A neutral Ir vacancy in IrRhNiAl3 (space group P3m1) (36-atom cell) was studied in HISS, where its mean density of states in a window of roughly ±0.4 eV centred on EF equals 0.303 states/eV per atom. A (100) slab of Sn2AuPtSr (space group No. 129) (d_slab = 9.4 Å) was studied in HSE06, where its work function Φ equals 3.99 eV. A (11-20) slab of Bi2NdLi3 (space group No. 164) (d_slab = 4.7 Å) was studied in PBEsol+SOC, where its mean density of states in a window of roughly ±0.2 eV centred on EF equals 0.963 states/eV per atom, its largest local spin magnetic moment μ_spin equals 3.091 μ_B and its magnitude of the largest atomic orbital magnetic moment equals 2.040 μ_B. Al substituting for Pb in CsPbInCl6 (space group P312) (1 in 6) was studied in HSE06 (remark: doubtful: it includes the strain energy of another functional's geometry), where its substitutional energy equals 0.40 eV.